Computed values

first intermediate in the aqueous cleavage of the Si-B bond of SiF3-BH3⁻ (a cluster model of boron-doped silicon) by water, 3 further explicit waters, in pure water, associative path; at this point: adduct by B3LYP-D4/C-PCM -> Si–B distance to the leaving group 2.001 Å, silicon–oxygen distance in the new bond 1.737 Å, angle θ between the newly formed bond and the bond to the leaving group (LG) 124 degrees
atomic N adsorbed on fluorinated monoclinic ZrO2(001), with 7.5 bridging F per nm², adsorbate density 0.93 nm^-2 by RPBE-D3//r2SCAN+rVV10 (remark: not checked against measurements; a bond of the surface opens) -> ΔE_ads (negative means binding) -1.82 eV, ΔE_ads relative to ½ N2(g) 3.24 eV
F-decorated α-quartz SiO2(0001) (9.7 per nm²) after adsorption of 4.2 HF per nm², 1.44 nm² slab cell by r2SCAN+rVV10 (remark: a rebuilt layer, which a real surface needn't reach) -> E_v of the slab's upper half relative to E_vac -9.45 eV, E_CBM − E_vac for the slab's top half -2.14 eV
3C-GaP, P-on-Ga antisite, charge 0, C3v symmetry, local vibrational mode: the 2nd highest of 3, mostly of atoms other than the defect's P, 2-fold degenerate, in a phonon gap by HSE06 at r2SCAN's lattice (remark: its lab check passed, but had no case like this) -> vibrational wavenumber in the harmonic approximation using a cell with 64 sites and a single k point 322 cm⁻¹
a-HfO2 with F coverage of 6.7 nm⁻², Cl atom (bonded to B) of intact adsorbed BCl3, 0.84 nm⁻² coverage by PBEsol ΔSCF on r2SCAN+rVV10 geometries (remark: its lab check passed, but had no case like this; one small patch, and a learned potential made the glass; the surface is metastable, as it has a lower form) -> Cl 2p3/2 core ionization energy (relative to the vacuum level of the surface with no adsorbate, calibrated using one experimental peak) 204.55 eV
zinc-blende InP (F-43m), complex of a C-on-P substitution and a C-on-P substitution, charge +1, spin 1/2, about Cs symmetry, nucleus: C with 1 C at 1.26 Å and 1 In at 2.35 Å, part of the defect, 4.14 Å from the atom with the most spin by r2SCAN on HSE06 geometries (remark: this charge is never the stable one) -> net spin within the atom's Voronoi cell -0.002 electrons
tetragonal SrTiO3 (I4/mcm), Cr on Ti's site, net spin 2 μB at charge 0 and 3 μB at charge -1 by DFT-HSE06 (remark: depends on the cell's size; may include a distortion of the host itself; such values missed their lab check) -> E_rel (q = 0, from the q = -1 geometry) 1.04 eV, Huang–Rhys factor in charge state 0, starting from the geometry of charge state -1 21, 1D effective phonon energy ħΩ, charge 0, 0/-1 CCD 42 meV, E_rel (q = -1, from the q = 0 geometry) 1.21 eV, Huang–Rhys factor in charge state -1, starting from the geometry of charge state 0 24, 1D effective phonon energy ħΩ, charge -1, 0/-1 CCD 43 meV
CH3_ad on the RhAl(110) facet terminated by both Al and Rh and already bearing Al(CH3) at a surface density of 5.9 nm⁻², slab cell with a surface area of 1.01 nm² by optB88-vdW//rev-vdW-DF2 (remark: the same calculation in rev-vdW-DF2 missed its lab check on clean surfaces; the layer rearranges into a higher form than its reference, and a lower one may exist) -> binding energy to the surface (negative if bound) -1.17 eV, shift in adsorption energy vs. the clean surface (positive if weaker) 0.66 eV